ordered WSe1.25Te0.75 (Cm), applied [100]–[010] shear of +3.6% by PET-MAD-S 1.6+D3(BJ) (machine-learned potential) -> energy relative to the unstrained cell 0.981 meV/atom, shear stress 0.381 GPa
ordered W0.5Mo0.5O2 (P-6m2), -1% isotropic strain within the (0001) plane by PET-OMat-S+D3(BJ) (machine-learned potential) -> energy relative to the unstrained cell 5.329 meV/atom, mean in-plane stress, positive in tension -7.587 GPa
W2Mo2Se7Te (Pm), (001) biaxial strain, ε∥ = +2%, ε⊥ = 0 by PBE+D3(BJ) -> energy relative to the unstrained cell 10.45 meV/atom, mean in-plane stress, positive in tension 4.059 GPa
low quartz (silica), under uniaxial strain of -1% in the [0001] direction by WC -> energy relative to the unstrained cell 0.469 meV/atom, uniaxial stress, positive in tension -0.924 GPa
Co3Ni5Si3Ge (Pm), applied [001]–[100] shear of +2.25% by PET-OMat-S (machine-learned potential) -> energy relative to the unstrained cell 1.146 meV/atom, shear stress 1.453 GPa
Ti2Ni2Cu2Al9 (P3m1), applied [0001]–[11-20] shear of +3.38% by EAM (force field) -> energy relative to the unstrained cell 0.568 meV/atom, shear stress 0.333 GPa
ordered Ge0.625Si0.375 (P3m1), -1.2% isotropic strain within the (0001) plane by GFN1-xTB (tight binding) -> energy relative to the unstrained cell 3.493 meV/atom, mean in-plane stress, positive in tension -2.029 GPa
Sr2HfTiO6 (Amm2), +1.5% biaxial strain in the (001) plane by DFT (LDA) -> energy relative to the unstrained cell 5.639 meV/atom, mean in-plane stress, positive in tension 4.891 GPa